[harmonic transition-state theory on r2SCAN+rVV10//rev-vdW-DF2] SiBrCl(ads) → SiCl(ads) + Br(ads) on TiSi(210) (Si termination, b < c < a setting) (remark: the same calculation in rev-vdW-DF2 missed its lab check on barriers): log10 of the forward rate constant in s⁻¹ at 200 °C = 10.8, log10 of the forward rate constant in s⁻¹ at 300 °C = 11.1, log10 of the forward rate constant in s⁻¹ at 400 °C = 11.4, log10 of the reverse rate coefficient in s⁻¹ per surface site at 300 °C, for unit coverages of the reacting species = 11.5
[CCSD(T)//PBE0-D3(BJ)] the gas-phase reaction Mo(EtCp)2H2 → Mo(EtCp)H2 + EtCp (remark: not checked against measurements; a ground state's spin is unsure): enthalpy of bond dissociation at 298 K = 522.6 kJ/mol
[HSE06 on r2SCAN geometries] a-InZnO (In:Zn = 1:2), In atom (bonded to 6 O at 2.13 to 2.26 Å), undefected host, quenched structure no. 2 (remark: such values missed their lab check, which had only other elements; a learned potential made the glass): quadrupole coupling constant C_Q of ¹¹⁵In = 150 MHz
[ωB97X-D3(BJ)] gaseous SnO(OH)2, name: dihydroxooxotin: Hirshfeld charge on Sn = 0.85 e, net Hirshfeld charge on the single-atom oxygen ligand of the central tin = -0.48 e, minimum q_Hirshfeld among the OH ligands = -0.20 e, maximum Hirshfeld charge among the hydroxo ligands = -0.17 e
[RPBE ΔSCF on r2SCAN+rVV10 geometries] bare RuAl(110) surface, surface Ru atom (bonded to 6 Al and 4 Ru, and to Cl of the adsorbate; level with the adsorbate-free surface's top heavy atom; one of 4 alike) beside reacted PCl3 (split into P (on Al and Ru) and 3 × Cl (on Al and Ru)), at a coverage of 1.00/nm² (remark: its lab check passed, but had no case like this; other products may be lower): Ru 3d5/2 BE shift from the substrate signal = -0.02 eV
[RPBE//r2SCAN+rVV10] bare Ge(001)-2×1 surface, reaction BH3(g) → BH2* + H* (dissociative adsorption) at the two atoms of one dimer (bare Ge and bare Ge), A = 2.56 nm² per surface cell (remark: r2SCAN+rVV10 missed its lab check on barriers; other bonds change too): barrier for the reverse reaction = 0.17 eV
[r2SCAN] F-43m InP with [Si_In] = 1.2×10²¹ cm⁻³ (6.25% of In sites), ordered neutral dopants, r2SCAN+rVV10 lattice parameters of the pristine host, spin-orbit coupling neglected (remark: the same calculation in HSE06 missed its lab check): increase in the optical gap ΔEg,opt (undoped host, rigid bands, equal electron density) = 1.125 eV, Drude effective mass of the dopant-free host with as many conduction electrons, modelled with rigid bands = 0.301 m_0, unscreened free-carrier plasma energy from rigid filling of the undoped host's conduction bands to the same electron concentration = 2.37 eV
[scalar-relativistic r2SCAN] an isolated pair of neutral He and Fe atoms, lowest electronic state found: HOMO eigenvalue at an interatomic distance of 1.2 Å = -4.12 eV, HOMO eigenvalue at an interatomic distance of 1.3 Å = -3.99 eV, HOMO eigenvalue at an interatomic distance of 1.4 Å = -3.99 eV, HOMO eigenvalue at an interatomic distance of 1.5 Å = -3.84 eV, HOMO eigenvalue at an interatomic distance of 1.6 Å = -3.74 eV, HOMO eigenvalue at an interatomic distance of 1.8 Å = -4.05 eV
[r2SCAN] amorphous InGaZnO4, Zn atom (neighbours O at 1.91, 1.95, 2.01 and 2.12 Å; nearest metal Ga at 3.06 Å; 6.27 Å from the defect) at an O vacancy (charge +1; the missing O was bonded to 2 Ga and 1 Zn; nearest metals Ga at 1.1 Å, Zn at 2.1 Å, Ga at 2.8 Å, Ga at 3.0 Å and Ga at 3.2 Å) (remark: a learned potential made the glass; this form is never the stable one in HSE06): s contribution to the local spin moment in the PAW sphere = 0.002 electrons, p-electron spin moment of the atom within its PAW sphere = 0.002 electrons, d-orbital spin population in the atom's PAW sphere = 0.001 electrons
[PBEsol ΔSCF on r2SCAN+rVV10 geometries] AlN(10-10) fully covered with Al-OH and N-H groups (one OH per top Al, one H per top N), surface O atom (bonded to H and Al, and to Hf of the adsorbate; donating an H bond to O; level with the adsorbate-free surface's top heavy atom; one of 2 alike) beside intact adsorbed HfCl4, at a coverage of 1.08/nm² (remark: its lab check passed, but had no case like this; the surface is metastable, as it has a lower form): EB(O 1s) (adsorbate-free surface E_vac = 0, calibrated to one experimental line) = 536.94 eV
[r2SCAN + transition-state theory with a kT/h prefactor] Si_2O≡Si dangling bond near the interface in Si(001)/SiO2/HfO2, 0.6 Å into the Si from interface 1, the upper (001) face of Si against SiO2, total charge 0, reaction: Si• + H2O → Si-OH + H (remark: one path at one site in one model; the released atom ends up bonded, not free; an end point may not be fully relaxed; not checked against measurements): log10 of the zero-point-energy-corrected forward reaction frequency in Hz (s⁻¹) at 125 °C = -9.8, log10 of the zero-point-energy-corrected forward reaction frequency in Hz (s⁻¹) at 400 °C = -0.3, base-10 logarithm of the reverse rate constant (s⁻¹) including zero-point energy at 125 °C = 5.2, base-10 logarithm of the reverse rate constant (s⁻¹) including zero-point energy at 400 °C = 8.6
[transition-state theory on ωB97M-V//r2SCAN+rVV10] H-terminated Si(100)-(2×1), one H per surface dimer atom, HfCl4 adsorbed, A = 1.18 nm² per cell (remark: not checked against measurements): Ea(molecular desorption, 250 °C) in the Arrhenius rate law = 0.48 eV, log10 k_des (k_des in s⁻¹) for desorption of the intact molecule at 150 °C = 10.5, log10 k_des (k_des in s⁻¹) for desorption of the intact molecule at 250 °C = 11.6, log10 k_des (k_des in s⁻¹) for desorption of the intact molecule at 350 °C = 12.4, log10 k_des (k_des in s⁻¹) for desorption of the intact molecule at 450 °C = 12.9
[r2SCAN+rVV10] α-cristobalite SiO2(101) with 4.9 single silanols per nm², band of the O-H stretch of OH bonded to Si (3 modes per cell) at the reacting site before the step O-H* + SiMe3Cl → O-SiMe2Cl* + CH4, 1.6 nm² cell (remark: such values missed their lab check in r2SCAN+rVV10): intensity-weighted band center in the harmonic approximation = 3772 cm-1, 0→1 transition wavenumber (Morse oscillator estimate) = 3582 cm-1, harmonic frequency with H replaced by D = 2747 cm-1
[r2SCAN] Mo (No. 229), isolated 0.73 nm thick (111) slab, slab of 8 atomic layers, ordered H adlayer (5.8 atoms/nm²) on the top surface: relaxed interlayer distance between layers 1 and 2 from the top = 0.752 Å, relaxed interlayer distance between layers 2 and 3 from the top = 0.855 Å, relaxed interlayer distance between layers 3 and 4 from the top = 0.883 Å
[PBE0-D3(BJ) on r2SCAN+rVV10 geometries] a-ZrO2, one Ar atom, deepest energy well in a single cell, centered 2.24 Å from the closest atom of the undisturbed matrix, with a closest contact of 2.59 Å between Ar and O (remark: not checked against measurements; a learned potential made the glass): energy of solution from the gas phase (negative if energetically favourable) = 1.21 eV
[DD-r2SCAN] GaAs, titanium on the gallium site (Ti_Ga), N↑ − N↓ equivalent to 0 μB at q = +1 and 1 μB at q = 0 (remark: such values missed their lab check): reorganization energy in charge state +1, from the optimized geometry of charge state 0 = 0.12 eV, Huang–Rhys factor for lattice relaxation after the charge-state change 0 → +1, evaluated in charge state +1 = 5.4, 1D effective phonon energy ħΩ, charge +1, +1/0 CCD = 21 meV, reorganization energy in charge state 0, from the optimized geometry of charge state +1 = 0.12 eV, Huang–Rhys factor for lattice relaxation after the charge-state change +1 → 0, evaluated in charge state 0 = 5.4, 1D effective phonon energy ħΩ, charge 0, +1/0 CCD = 21 meV
[harmonic transition-state theory on RPBE//rev-vdW-DF2] the reaction CHNH* → CNH* + H* on Co/Si-terminated CoSi2(110): log10 of the forward rate constant in s⁻¹ at 200 °C = -2.1, log10 of the forward rate constant in s⁻¹ at 300 °C = 0.6, log10 of the forward rate constant in s⁻¹ at 400 °C = 2.4, log10 of the reverse rate coefficient in s⁻¹ per surface site at 300 °C, for unit coverages of the reacting species = 3.6
[r2SCAN] a-InZnO (In:Zn = 1:1), O atom (bonded to 2 In and 1 Zn at 2.00 to 2.14 Å), undefected host, quenched structure no. 4 (remark: such values missed their lab check; a learned potential made the glass): ¹⁷O C_Q = 4.74 MHz, quadrupolar asymmetry parameter ηQ = 0.18
[HSE06] BN (F-43m), Ta on B's site: PL FWHM (300 K, electron capture, initial charge +2) = 0.60 eV
[r2SCAN] a-SiOC with 9% C and no H, with a single Al interstitial, q = 0, average of the lowest-energy sites of the cells (remark: the glass is a bond-switching model): QTAIM charge of Al = 2.07 e, total magnetic moment = 1 μB
[optB88-vdW//rev-vdW-DF2] CH3C(CH)OH* → CH3C(CH)O* + H* on Ir(111) (remark: not checked against measurements): reaction energy for separately adsorbed reactants and products = -0.59 eV
[r2SCAN ΔSCF on r2SCAN+rVV10 geometries] bare TiN(100), surface Ti atom (bonded to 5 N, and to Si of the adsorbate; 0.1 Å below the adsorbate-free surface's top heavy atom) beside reacted SiHCl3 (split into Cl2HSi (on Ti) and Cl (on Ti)), coverage 0.86 per nm² (remark: its lab check passed, but had no case like this; other products may be lower): Ti 2p3/2 BE shift from the substrate signal = 0.03 eV, Ti 2p3/2 initial-state shift vs. the substrate line = -0.01 eV, core-hole screening contribution to the Ti 2p3/2 BE shift relative to the substrate signal = 0.04 eV
[rev-vdW-DF2] Nb* on Si-terminated NbSi2(10-12) (* = surface-bound atom) (remark: the surface itself rearranges): adsorbate net charge from Bader charge analysis = 0.61 e, work function change upon adsorption at one adsorbate per 1.53 nm² = -0.21 eV, highest-frequency harmonic mode of the adsorbate = 220 cm-1
[DD-PBE0] single Cl-for-O substitution in an amorphous oxide with cation composition In:Ga:Zn = 2:1:2, nearest neighbors of the original O atom: Zn (1.88 Å), Ga (2.07 Å), In (2.16 Å), In (2.34 Å) (remark: a learned potential made the glass; not checked against measurements; one site in one model): (+1/-1) thermodynamic transition level below the conduction band edge = -0.22 eV